Simulation summary

PW6B95-D3(BJ)//ωB97X-D3(BJ) predicts that the gas-phase oxidative addition of N2H4 to Ru(CH2CHCH2)2 to form Ru(CH2CHCH2)2(NH2)2 (remark: the same calculation in ωB97M-V missed its lab check on activation energies; spin-contaminated) has a transition-state enthalpy at 298 K (relative to the separated reactants, singlet path, step 2 of 2) of 20.6 kJ/mol.